DFT results

Q: What does PBEsol, harmonic give for MgAlF$_5$ (space group Immm, no. 71)?
A: The softest optical mode frequency at q = 0 in GGA-PBEsol (negative if unstable) is 56 cm⁻¹, the PBEsol maximum zone-center phonon frequency without the nonanalytic term is 745 cm⁻¹, the minimum phonon wavenumber over wave vectors that double the unit cell (DFT-PBEsol, negative when imaginary) is -71 cm⁻¹, the PBEsol frequency of the most unstable phonon mode (negative, or 0 if no mode is unstable) is -71 cm⁻¹ and the highest phonon frequency calculated with PBEsol is 830 cm⁻¹.

Q: What does PBEsol, harmonic give for ZrSiP$_2$N$_6$ (space group C2/c, no. 15)?
A: The softest optical mode frequency at q = 0 in GGA-PBEsol (negative if unstable) is 140 cm⁻¹, the PBEsol maximum zone-center phonon frequency without the nonanalytic term is 1098 cm⁻¹, the minimum phonon wavenumber over wave vectors that double the unit cell (DFT-PBEsol, negative when imaginary) is 124 cm⁻¹, the PBEsol frequency of the most unstable phonon mode (negative, or 0 if no mode is unstable) is 0 cm⁻¹, the highest phonon frequency calculated with PBEsol is 1167 cm⁻¹ and the average phonon wavenumber in GGA-PBEsol is 564 cm⁻¹.

Task: estimate the PBEsol, harmonic result for Y$_4$AsP$_2$ (space group C2/c, no. 15).
Answer: softest optical mode frequency at q = 0 in GGA-PBEsol (negative if unstable) 86 cm⁻¹, PBEsol maximum zone-center phonon frequency without the nonanalytic term 313 cm⁻¹, minimum phonon wavenumber over wave vectors that double the unit cell (DFT-PBEsol, negative when imaginary) 51 cm⁻¹, PBEsol frequency of the most unstable phonon mode (negative, or 0 if no mode is unstable) 0 cm⁻¹, highest phonon frequency calculated with PBEsol 313 cm⁻¹ and average phonon wavenumber in GGA-PBEsol 184 cm⁻¹

Task: estimate the PBEsol, harmonic result for RbPdSn$_3$ (space group P6$_3$/mmc, no. 194).
Answer: softest optical mode frequency at q = 0 in GGA-PBEsol (negative if unstable) 39 cm⁻¹, PBEsol maximum zone-center phonon frequency without the nonanalytic term 168 cm⁻¹, minimum phonon wavenumber over wave vectors that double the unit cell (DFT-PBEsol, negative when imaginary) -26 cm⁻¹, PBEsol frequency of the most unstable phonon mode (negative, or 0 if no mode is unstable) -26 cm⁻¹ and highest phonon frequency calculated with PBEsol 171 cm⁻¹

Task: estimate the PBEsol, harmonic result for KIn(CN$_2$)$_2$ (space group C2/m, no. 12).
Answer: softest optical mode frequency at q = 0 in GGA-PBEsol (negative if unstable) 95 cm⁻¹, PBEsol maximum zone-center phonon frequency without the nonanalytic term 2066 cm⁻¹, minimum phonon wavenumber over wave vectors that double the unit cell (DFT-PBEsol, negative when imaginary) 28 cm⁻¹, PBEsol frequency of the most unstable phonon mode (negative, or 0 if no mode is unstable) 0 cm⁻¹, highest phonon frequency calculated with PBEsol 2196 cm⁻¹ and average phonon wavenumber in GGA-PBEsol 524 cm⁻¹

Task: estimate the PBEsol, harmonic result for Ca$_3$La$_2$N$_3$ (space group I4/mmm, no. 139).
Answer: softest optical mode frequency at q = 0 in GGA-PBEsol (negative if unstable) 63 cm⁻¹, PBEsol maximum zone-center phonon frequency without the nonanalytic term 509 cm⁻¹, minimum phonon wavenumber over wave vectors that double the unit cell (DFT-PBEsol, negative when imaginary) 25 cm⁻¹, PBEsol frequency of the most unstable phonon mode (negative, or 0 if no mode is unstable) 0 cm⁻¹, highest phonon frequency calculated with PBEsol 514 cm⁻¹ and average phonon wavenumber in GGA-PBEsol 204 cm⁻¹

Q: What does PBEsol, harmonic give for BaCdSi (space group I4$_1$md, no. 109)?
A: The softest optical mode frequency at q = 0 in GGA-PBEsol (negative if unstable) is 59 cm⁻¹, the PBEsol maximum zone-center phonon frequency without the nonanalytic term is 260 cm⁻¹, the minimum phonon wavenumber over wave vectors that double the unit cell (DFT-PBEsol, negative when imaginary) is 37 cm⁻¹, the PBEsol frequency of the most unstable phonon mode (negative, or 0 if no mode is unstable) is 0 cm⁻¹, the highest phonon frequency calculated with PBEsol is 262 cm⁻¹ and the average phonon wavenumber in GGA-PBEsol is 120 cm⁻¹.

Task: estimate the PBEsol, harmonic result for Cs$_2$Ba$_2$U$_2$O$_9$ (space group P-3m1, no. 164).
Answer: softest optical mode frequency at q = 0 in GGA-PBEsol (negative if unstable) -72 cm⁻¹, PBEsol maximum zone-center phonon frequency without the nonanalytic term 751 cm⁻¹, minimum phonon wavenumber over wave vectors that double the unit cell (DFT-PBEsol, negative when imaginary) -75 cm⁻¹, PBEsol frequency of the most unstable phonon mode (negative, or 0 if no mode is unstable) -75 cm⁻¹ and highest phonon frequency calculated with PBEsol 762 cm⁻¹